Calculated properties

When Ca in solid solution in diniobium nitride (P$\bar{3}$1m) (element-rich limits at μ$_{i}$ = μ$_{i}$(pure element) or where a vacancy formation energy reaches zero, other compounds neglected) is calculated with RPBE on r²SCAN geometries (remark: the same calculation in r2SCAN missed its lab check), the equilibrium activation energy of diffusion by Nb vacancies, from its most stable site (Nb-rich) is 5.72 eV and the equilibrium activation energy of diffusion by Nb vacancies, from its most stable site (N-rich) is 4.50 eV.